polar Pca2₁ phase of ZrO₂ with 3.12 cat.% Y and 3.12 cat.% V, zero pressure, single Zr₃₀YVO₆₄ SQS realization, uniform (no nucleation or domain walls) switching through the tetragonal phase by r²SCAN (remark: not checked against measurements) -> switching barrier 21.4 meV per formula unit, energy of the reversed state relative to the start, with the dopants left in place -4.6 meV per formula unit, spontaneous polarization (half the charge switched along c) 45.6 μC/cm²
polar orthorhombic (Pca21) HfO2 with Sr on 6.25% of the cation sites and compensating vacancies on 3.12% of the O sites, (111) film at -2% biaxial strain, one quasi-random Hf30Sr2O62 cell, uniform polarization reversal with the polar and spacer layers swapping roles by DFT-LDA (remark: not checked against measurements) -> switching barrier 75.6 meV per formula unit, energy of the reversed state relative to the start, with the dopants left in place 67.3 meV per formula unit, spontaneous polarization (half the charge switched along c) 50.4 μC/cm²
polar o-Hf₀.₅Zr₀.₅O₂ with 6.25% of the cations replaced by Ba and 3.12% of the O sites left vacant as compensation, biaxially strained (0%) (111) film, single Hf₁₅Zr₁₅Ba₂O₆₂ SQS, coherent polarization reversal, O-crossing path through Pbcm (cation planes traversed) by GGA-PBEsol (remark: not checked against measurements) -> switching barrier 126.1 meV per formula unit, energy of the reversed state relative to the start, with the dopants left in place 0.1 meV per formula unit, spontaneous polarization (half the charge switched along c) 60.6 μC/cm²
polar o-HfO₂ with 6.25% of the cations replaced by Y and 1.56% of the O sites left vacant as compensation, ε = -2% (biaxial), (001) film, Hf₃₀Y₂O₆₃ SQS supercell, uniform P reversal along the tetragonal-mediated path by DFT-LDA (remark: not checked against measurements) -> switching barrier 54.5 meV per formula unit, energy of the reversed state relative to the start, with the dopants left in place 19.0 meV per formula unit, spontaneous polarization (half the charge switched along c) 56.2 μC/cm²
polar o-ZrO₂ with 3.12% of the cations replaced by Be and 1.56% of the O sites left vacant as compensation, biaxially strained (-2%) (111) film, single Zr₃₁BeO₆₃ SQS, coherent polarization reversal, O-crossing path through Pbcm (cation planes traversed) by GGA-PBEsol (remark: not checked against measurements) -> switching barrier 116.5 meV per formula unit, energy of the reversed state relative to the start, with the dopants left in place 5.8 meV per formula unit, spontaneous polarization (half the charge switched along c) 71.5 μC/cm²
polar Pca2₁ phase of Hf₀.₅Zr₀.₅O₂ with 3.12 cat.% Ba and 6.25 cat.% Ta, zero stress, single Zr₁₅Hf₁₄Ta₂BaO₆₄ SQS, homogeneous polarization switching via Pbcm, O ions crossing the cation planes by GGA-PBEsol (remark: not checked against measurements) -> switching barrier 130.7 meV per formula unit, energy of the reversed state relative to the start, with the dopants left in place -1.2 meV per formula unit, spontaneous polarization (half the charge switched along c) 66.5 μC/cm²
Al₀.₆₇Sc₀.₃₃N (wurtzite, anion-site occupancy: C 2.08%, O 2.08%), zero stress, single Al₃₂Sc₁₆CN₄₆O SQS, lowest-energy unconstrained switching path found, 48 f.u. reversed by HSE06 on r2SCAN+rVV10 geometries (remark: not checked against measurements) -> switching barrier 62.5 meV per formula unit
polar orthorhombic (Pca21) HfO2 with Ca on 3.12% of the cation sites, compensating vacancies on 1.56% of the O sites and uncompensated vacancies on 3.12% of the O sites, stress-free, one quasi-random Hf31CaO61 cell, uniform polarization reversal with oxygen crossing the cation planes, through Pbcm by GGA-PBEsol (remark: not checked against measurements) -> switching barrier 159.8 meV per formula unit, energy of the reversed state relative to the start, with the dopants left in place 13.4 meV per formula unit, spontaneous polarization (half the charge switched along c) 66.1 μC/cm²